DFT results

optPBE-vdW predicts that Co(Zr) in zirconium trisulfide (space group P21/m) (on 1 of 8 sublattice sites) has a substitution energy of 5.74 eV.
PET-OMat-S (machine-learned potential) gives Lu(Ca) in orthorhombic calcium titanate (on 1 of 8 sublattice sites) a substitution energy of -1.33 eV.
r²SCAN+SOC gives Ag(Zn) (next to 3 In and 6 Sc) in Sc-Zn-In compound ScZnIn (space group P31m) (on 1 of 9 sublattice sites) (remark: doubtful: it includes the strain energy of another functional's geometry) a substitution energy of 0.09 eV.
HSE06 predicts that Pt(Ru) in Ta-Ru-Rh-Ni compound TaRuRhNi (space group Pmmm) (on 1 of 8 sublattice sites) has a substitution energy of -0.87 eV.
HSE06 gives Ru(Cu) (next to 4 Al and 4 Cu) in D03 Cu3Al (on 1 of 24 sublattice sites) (remark: doubtful) a substitution energy of -0.40 eV.
PBEsol predicts that Cs(Ba) in Ba3GeO5 (space group P-43m) (on 1 of 12 sublattice sites) has a substitution energy of 3.57 eV.
SevenNet-0 (machine-learned potential) gives Au substituting for Zn (6-fold site) in Cu2ZnO4 (space group R3m) (1 in 4) a substitution energy of 2.76 eV.
PET-OMat-S (machine-learned potential) gives Zr(Ta) (site 5 of 5) in Ta5C2N3 (space group Cm) (on 1 of 15 sublattice sites) a substitution energy of 0.41 eV.
PBEsol gives Ga(Mg) (site 3 of 3) in Mg-Ag-Al compound Mg5Ag6Al (space group C2/m) (on 1 of 10 sublattice sites) a substitution energy of 0.39 eV.
r2SCAN predicts that Zr(Ta) in Ta-W compound TaW7 (space group P-4m2) (on 1 of 4 sublattice sites) has a substitution energy of 0.80 eV.
r²SCAN+D3(BJ) predicts that a vanadium dopant on an aluminum site in Ru-Al compound RuAl2 (space group I4/mmm) (on 1 of 18 sublattice sites) has a substitution energy of 1.37 eV.
PBEsol gives Cd(Al) in Ca-Ga-Al compound CaGa3Al (space group I4mm) (on 1 of 9 sublattice sites) a substitution energy of 0.09 eV.
PET-OMat-S (machine-learned potential) predicts that Cr(Mo) in Mo-Fe-Al compound MoFe2Al (space group Fm-3m) (on 1 of 8 sublattice sites) (remark: not the ground state) has a substitution energy of 0.03 eV.
r2SCAN gives Se(Te) in palladium manganese telluride (Pd2MnTe4) (space group I41/amd) (on 1 of 16 sublattice sites) (remark: doubtful: it includes the strain energy of another functional's geometry) a substitution energy of -0.13 eV.
rVV10 predicts that Cl(S) (site 1 of 4) in W3SnS4Se4 (space group Pm) (on 1 of 8 sublattice sites) has a substitution energy of 0.88 eV.
SOGGA gives Ag substituting for In in CePd2In (space group P63/mmc) (1 in 8) (remark: doubtful: it includes the strain energy of another functional's geometry) a substitution energy of 1.03 eV.
r2SCAN gives Pt substituting for Cu in L12 PdCu3 (space group Pm-3m) (1 in 24) a substitution energy of -0.09 eV.
HSE06 gives Sn(Si) in zinc metasilicate (space group Ibam) (on 1 of 8 sublattice sites) a substitution energy of 5.12 eV.
r2SCAN predicts that Li substituting for Cd (site 5 of 5) in Cd5Zn2Se3Te4 (space group P1) (1 in 10) has a substitution energy of -0.09 eV.
LDA gives Pt(Pd) (site 3 of 4) in palladium bismuth oxide (Pd2BiO4) (space group P-1) (on 1 of 8 sublattice sites) (remark: doubtful: it includes the strain energy of another functional's geometry) a substitution energy of 0.06 eV.
r²SCAN+rVV10 predicts that Mn(Fe) in ferric arsenate (space group P-1) (on 1 of 10 sublattice sites) has a substitution energy of -0.96 eV.
LDA predicts that Hf substituting for Zr in Zr2Ir3PtSi4 (space group C222) (1 in 6) (remark: doubtful: it includes the strain energy of another functional's geometry) has a substitution energy of 0.43 eV.
PET-OMat-S (machine-learned potential) predicts that Ga(Sn) (5-fold site) in strontium rhodium tin antimonide (Sr2Rh4Sn3Sb) (space group C222) (on 1 of 9 sublattice sites) has a substitution energy of 0.06 eV.
HSE06 gives Hg(Au) (site 2 of 2) in Au-Cu compound Au3Cu (space group Pmmn) (on 1 of 24 sublattice sites) (remark: doubtful: it includes the strain energy of another functional's geometry) a substitution energy of 0.11 eV.